First-principles data

Q: What does r2SCAN meta-GGA give for ZrCuSn in P63/mmc, hexagonal?
A: The σ_abs/V for a small spherical nanoparticle in water at λ = 400–700 nm is 13 μm²/μm³ and the σ_abs/V for a small spherical nanoparticle in water at λ = 700–1350 nm is 5.0 μm²/μm³.

Task: estimate the r2SCAN+rVV10 result for C6H10N4O8S2Zn in P-1, triclinic.
Answer: VB1–VB2 splitting 0.09 eV

Task: estimate the r2SCAN+U result for FrMgFeF6 in Imma, orthorhombic.
Answer: closest Fe–F contact distance 1.92 Å, closest Mg–F contact distance 1.94 Å and closest Fr–F contact distance 3.12 Å

Task: estimate the r2SCAN meta-GGA result for CaMn4Se8 in R-3m, rhombohedral.
Answer: Mn 3d electron count per atom (filled states) 5.3, occupied Mn 3d band center relative to the Fermi level -3.64 eV, Se 4p electron count per atom (filled states) 4.7 and occupied Se 4p band center relative to the Fermi level -3.09 eV

Q: What does r2SCAN+rVV10 give for Cr2Se2ICl in Pmm2, orthorhombic?
A: The magnetization is 0.48 T.

Task: estimate the r2SCAN shifted to the HSE06 gap result for Rb2B10O14(OH)4·H2O in P-1, triclinic.
Answer: refractive index at 589 nm for light polarized along a 1.50, index of refraction at 589 nm along a principal axis tilted 4° from b 1.52 and n (λ = 589 nm, E nearly ⊥ ab) 1.57

Task: estimate the r2SCAN meta-GGA result for Ca2Mg4Zn3 in C2/m.
Answer: width of the hyperbolic region 0.00 eV and average interband contribution to Im(ε) in the 800–2500 nm range 52

Task: estimate the r2SCAN+rVV10 result for MgSnN in C2/m.
Answer: Sn 5s electron count per atom (filled states) 1.6, occupied Sn 5s band center relative to the Fermi level -6.19 eV, Sn 5p electron count per atom (filled states) 2.0, occupied Sn 5p band center relative to the Fermi level -2.81 eV, N 2p electron count per atom (filled states) 4.8 and occupied N 2p band center relative to the Fermi level -2.79 eV